First-principles data

At the optB88-vdW//rev-vdW-DF2 level, IrCl(CO)3* dissociation into IrCl(CO)2* and CO* on Al-precovered Ir(111) (11.6 Al/nm²) (1.03 nm² cell) (remark: the same calculation in rev-vdW-DF2 missed its lab check on clean surfaces' barriers; the search may have missed a lower arrangement of the layer; the path may rise further; only an estimate, as no saddle converged; further bonds break past the saddle) shows an E_TS relative to the gas-phase reactant of 0.00 eV.